First-principles data

Calculations on the elementary step TaI* → Ta* + I* on the Si-terminated TaSi₂(10-12) surface bearing 15.7 pre-adsorbed Si per nm² (surface cell area 1.53 nm²) with rev-vdW-DF2 (remark: this method missed its lab check on clean surfaces' barriers; the surface itself rearranges; the layer rearranges into a lower form than its reference; an adsorbed state may be short-lived; counts from the reactant's rearranged layer; the top may be too high, as its layer is in a higher form than the reactant's; the layer is metastable) yield an E_a of the reverse step, with the products adsorbed apart as the reference of 0.30 eV.
With r2SCAN+rVV10, we obtain for H adsorbed on clean ZrN(100), coverage 2.4 nm⁻² (0.84 nm² surface cell) a mean Bader charge before modification of surface Zr bonded to 1 H of the added atoms of 1.99 e, a mean QTAIM (Bader) atomic charge of surface Zr in the modified surface, 1 added H attached of 2.15 e, a pre-modification average Zr–N back-bond distance (bonds that remain unbroken) at surface Zr sites that bind 1 added H of 2.268 Å and an average length of the unbroken Zr–N back bonds after surface modification, for surface Zr atoms with 1 added H attached of 2.321 Å.
With PBEsol ΔSCF on r2SCAN geometries, we obtain for a defect pair of substitutional C on the O site and substitutional F on the O site (C_{O}–F_{O}) in α-Al₂O₃ (charge -3, atom: F with 2 Al at 1.78 to 1.89 Å and 2 O at 2.26 to 2.28 Å, part of the defect) (remark: such values missed their lab check, which had only other elements) a F 1s XPS chemical shift vs. F on the O site (q = +1) of -4.11 eV.
Calculations on a surface F atom (bonded to Ga, and to Si of the adsorbate; 0.1 Å below the adsorbate-free surface's top heavy atom) beside reacted SiMe3Cl (split into C3H9Si (on F) and Cl (on Ga)) on fluorinated β-Ga₂O₃(010) (terminal F 2.9 nm⁻², bridging F 8.7 nm⁻²) (surface coverage 0.73 nm⁻²) with r2SCAN+rVV10 (remark: the surface is metastable, as it has a lower form; other products may be lower) yield a bond length d(F-Ga) of 2.05 Å and a F–Si bond length to the adsorbate of 1.70 Å.
With CCSD(T)//ωB97X-D3(BJ), we obtain for the gas-phase dissociation TiCl2(NEtMe) → TiCl2 + NEtMe (remark: not checked against measurements) a 0 K bond dissociation energy of 3.70 eV.
Calculations on the surface reaction Rh(hfac)(CO)₂* -> Rh(hfac)(CO)* + CO* over the (111) facet of Rh precovered with 7.6 H per nm² (1.57 nm² cell, hfac: hexafluoroacetylacetonate) with harmonic transition-state theory on RPBE//rev-vdW-DF2 (remark: the barrier may be too high, as the path starts above the reactants' lowest state; may be too fast, as any rise to the separated fragments isn't counted) yield a log10 k_fwd (s⁻¹) at 200 °C of 8.6, a log10 k_fwd (s⁻¹) at 300 °C of 9.3, a log10 k_fwd (s⁻¹) at 400 °C of 9.8 and a log10(reaction probability per collision from the gas) at 300 °C, site blocking by the layer ignored of -10.5.
With DFT-PBEsol, we obtain for the band of the Ge-Si stretch of Si bonded to three C and Ge (mixed with the skeletal bend at Si bonded to three C and Ge; one mode per cell) at the reacting site after the step Ge-H* + SiMe3(NMe2) → Ge-SiMe3* + HNMe2 on H-terminated Ge(111) (one H per surface Ge atom) (cell area 1.2 nm²) (remark: the product may have lower forms) a mean bond distance of the stretching bonds of 2.428 Å.
Calculations on the reaction Ru(MeCp)2* → Ru(MeCp)* + (MeCp)* on Ru(0001) precovered with 7.5 O per nm² (1.59 nm² cell) with rev-vdW-DF2 (remark: this method missed its lab check on clean surfaces' barriers; the clean surface was searched harder than the layer; DFT didn't follow the whole path; the clean surface's value is doubtful) yield a change in apparent activation energy relative to the clean surface, both measured from the gas phase of 0.61 eV.
With rev-vdW-DF2, we obtain for CH₃-precovered Mo(321) (7.2 CH₃ per nm²) with adsorbed CH₂ (surface cell area 1.11 nm²) (remark: the search may have missed a lower arrangement of the layer) a shortest C–Mo bond length between adsorbate and surface of 2.20 Å, a shortest H–Mo bond length between adsorbate and surface of 1.98 Å and a longest intra-adsorbate C-H bond length of 1.17 Å.
Calculations on a surface In atom (bonded to 5 O, and to F of the adsorbate; 1.0 Å below the adsorbate-free surface's top heavy atom; one of 4 alike) beside reacted NF3 (split into NO (with O from the slab, on O) and 3 × F (on In)) on clean In₂O₃(111) (bixbyite, space group Ia-3) (surface coverage 0.56 nm⁻²) with HSE06 ΔSCF on r2SCAN+rVV10 geometries (remark: its lab check passed, but had no case like this; other products may be lower) yield an E_B(In 3d5/2) − E_B(substrate In 3d5/2) of 0.36 eV.
With HSE06 ΔSCF on r2SCAN geometries, we obtain for an In atom (with a share of the trapped electrons; neighbours O at 2.20, 2.22, 2.23 and 2.40 Å; nearest metal In at 2.94 Å; 3.37 Å from the defect) at interstitial H (charge -1; as a hydroxyl; nearest metals In at 2.4 Å, In at 2.7 Å, In at 2.7 Å, In at 3.3 Å and In at 3.4 Å) in amorphous In-Zn oxide (In:Zn = 2:1) (remark: not checked against measurements; a learned potential made the glass; it may ionize in a larger cell; metals trap two of the electrons, and in HSE06 such forms are almost never as stable as charge +1; without the cell's charged background, about 0.2 eV higher per unit of positive charge) an In 3d BE shift vs. mean In BE of the defect-free film of -0.39 eV.
With r2SCAN+rVV10, we obtain for the band of the Si-B stretch of BH2 bonded to Si (one mode per cell) at the reacting site after the step BH3(g) → BH2* + H* (at an adatom and the nearest rest atom (bare Si and bare Si)) on clean adatom-bearing Si(111)-2×2 (cell area 1.5 nm²) (remark: the product may have lower forms) a mean bond distance of the stretching bonds of 1.977 Å and a bond-parallel Cartesian force constant k_∥ between the two bonded atoms of 12.0 eV/Å².
With optB88-vdW//rev-vdW-DF2, we obtain for the reaction AlH2(Me-amd)* → AlH2* + Me-amd* on Al/Cu-terminated η2-CuAl(001) (axes b < c < a) (Me-amd: N,N'-dimethylacetamidinate) (remark: this method puts whole depositions too far uphill) a reaction energy for separately adsorbed reactants and products of -0.06 eV.
Calculations on the band of the Ir-F stretch of F bonded to Ir (one mode per cell) at the reacting site before the step F* + H* → HF (earlier: HF dissociates at a bond to H) on pristine Ir(111) slab (cell area 1.0 nm²) with DFT-PBEsol (remark: not checked against measurements) yield a surface-normal component of the infrared intensity per cell of 18 km/mol.
Calculations on a defect pair of substitutional Cl on the O site and substitutional Ta on the Zr site (Cl_{O}–Ta_{Zr}) in m-ZrO₂ (most stable geometry for each charge state) with hybrid DFT (HSE06) (remark: the supercell may bias an open shell's anisotropy; not checked against measurements) yield a minimum eigenvalue of the elastic dipole tensor P(q = +1), electron chemical potential at the VBM (positive for a defect that expands the host) of -2.9 eV, a middle eigenvalue of the elastic dipole tensor, charge state +1, E_F at the valence band maximum (positive for lattice expansion) of 2.0 eV and a largest eigenvalue of the defect force-dipole tensor at charge +1, with the Fermi level at the valence band edge (positive when the defect expands the lattice) of 18.0 eV.
With HSE06 + one-dimensional multiphonon theory, we obtain for substitutional Au on the Ge site (Au_{Ge}) in tetragonal GeO₂ (μ_tot(q = 0) = 1 μB, μ_tot(q = -1) = 2 μB) (remark: other routes probably dominate; such values missed their lab check badly, and real capture can be far faster) an electron capture cross section by direct multiphonon emission at 300 K for the defect in charge state 0 of 9.9e-20 cm², an electron capture cross section by direct multiphonon emission at 150 K for the defect in charge state 0 of 1.5e-19 cm², an electron capture cross section by direct multiphonon emission at 450 K for the defect in charge state 0 of 7.4e-20 cm², a C_n (300 K, direct multiphonon capture, defect charge q = 0 before capture) of 2.2e-12 cm³/s and an activation energy of the electron capture cross-section near 300 K, charge state 0 of -0.02 eV.